Computed values

* F atom loss from gaseous CF₂Br₂ to form CFBr₂: B2GP-PLYP-D3(BJ)//ωB97X-D3(BJ) (remark: not checked against measurements) bond dissociation energy (BDE) at 0 K 4.73 eV
* Br atom loss from gaseous TiOBr to form TiO: CCSD(T)//ωB97X-D3(BJ) (remark: not checked against measurements; some of this molecule's thresholds have a large triples correction) bond dissociation energy (BDE) at 0 K 4.02 eV
* F atom loss from gaseous SiOF to form SiO: PBE0-D3(BJ)//ωB97X-D3(BJ) (remark: not checked against measurements) bond dissociation energy (BDE) at 0 K 3.66 eV
* the gas-phase dissociation Zr(NEt2)2 → Zr(NEt2) + NEt2: ωB97M-V//ωB97X-D3(BJ) (remark: not checked against measurements; a ground state's spin is unsure; spin-contaminated) bond dissociation energy (BDE) at 0 K 3.78 eV